Formula; Symmetry; Case; Method; Remark; Result; expt.
2H-tungsten disulfide; -; bismuth replacing sulfur (Bi_S); HSE06; "spin-orbit coupling matters here, and is left out; not checked against measurements"; "transition level above valence band (0/-1) 0.20 eV; transition level below conduction band (0/-1) 1.39 eV"; -
an adatom of S on the S face on free-standing monolayer WSSe (Janus 2H); -; -; dielectric-dependent range-separated hybrid r2SCAN; "depends on the cell's size; a charge is only barely stable; such values missed their lab check"; "transition level above valence band (+1/0) 0.05 eV; transition level below conduction band (+1/0) 2.71 eV; transition level relative to the vacuum level (+1/0) -6.06 eV"; -
Pt on Te's site in free-standing monolayer 2H-MoTe2; -; -; HSE06; such values missed their lab check; "transition level above valence band (+1/0) -0.08 eV; transition level below conduction band (+1/0) 1.64 eV; transition level relative to the vacuum level (+1/0) -5.29 eV; transition level above valence band (0/-1) 1.23 eV; transition level below conduction band (0/-1) 0.34 eV; transition level relative to the vacuum level (0/-1) -3.99 eV"; -
interstitial O in amorphous In-Ga-Zn oxide (In:Ga:Zn = 4:1:1); -; at a site where it rests at charge 0 as a peroxide ion, with O bonded to Zn at 2.04 Å, In at 2.20 Å, In at 2.46 Å, and O bonded to In at 2.10 Å, In at 2.35 Å; r2SCAN; "a learned potential made the glass; not checked against measurements, and a related check on crystals missed; one site in one model"; transition level above valence band (0/-2) 0.46 eV; -
substitutional B on the S site in freestanding 1T-SnS2 monolayer; -; -; HSE06; "the same atoms are lower as another defect; one charge is never the lowest in HSE06 (negative U); such values missed their lab check"; "transition level above valence band (+1/0) 2.11 eV; transition level below conduction band (+1/0) 0.41 eV; transition level relative to the vacuum level (+1/0) -5.33 eV; transition level above valence band (0/-1) 1.14 eV; transition level below conduction band (0/-1) 1.38 eV; transition level relative to the vacuum level (0/-1) -6.30 eV"; -
monoclinic hafnia; -; phosphorus replacing oxygen (P_O), O site, CN = 4 (Hf), d_avg = 2.20 Å, M = 0 μB (q = +3), 1 μB (q = +2), metastable at q = +2; DD-r2SCAN; "it has rearranged away from the named sites; one charge is never the lowest (negative U)"; "transition level above valence band (+3/+2) 4.95 eV; transition level below conduction band (+3/+2) 1.63 eV"; -
S_Mo in free-standing monolayer 2H-MoS2; -; -; r2SCAN+rVV10 + SOC; such values missed their lab check; "transition level above valence band (+1/0) 0.00 eV; transition level below conduction band (+1/0) 1.73 eV; transition level relative to the vacuum level (+1/0) -6.12 eV; transition level above valence band (0/-1) 1.34 eV; transition level below conduction band (0/-1) 0.39 eV; transition level relative to the vacuum level (0/-1) -4.78 eV"; -
zinc-blende GaAs; F-43m; Cu on Ga's site, in its lowest form at each charge; DD-r2SCAN; -; "transition level above valence band (0/-1) 0.22 eV; pressure coefficient of the transition level's height above the valence band (0/-1) 0 meV/GPa; pressure coefficient of the transition level's depth below the conduction band (0/-1) 114 meV/GPa"; GaAs (F-43m): defect level above the valence band 0.44 eV (for Cu, acceptor, deep)